{"formula": "SiO₂/Si(110) stack", "case": "Si dangling bond (backed by two O and one Si) with added NH2 (charge 0; 1.7 Å into the amorphous SiO2 from the interface; nearest its centre are N at 0.3 Å, H at 1.1 Å and H at 1.1 Å) in a stack", "xc": "PBEsol on HSE06 geometries", "remark": "atoms' shifts narrowly missed their lab check; one small model of the interface", "defect-induced Si 2p BE shift in the initial-state approximation (one atom, 1.5 Å from the defect center) [eV]": 0.04, "defect-induced O 1s BE shift in the initial-state approximation (one atom, 2.5 Å from the defect center) [eV]": 0.03, "defect-induced O 1s BE shift in the initial-state approximation (one atom, 2.6 Å from the defect center) [eV]": 0.02, "defect-induced Si 2p BE shift in the initial-state approximation (one atom, 2.8 Å from the defect center) [eV]": 0.00, "defect-induced O 1s BE shift in the initial-state approximation (one atom, 2.9 Å from the defect center) [eV]": 0.18, "defect-induced O 1s BE shift in the initial-state approximation (one atom, 3.0 Å from the defect center) [eV]": -0.15}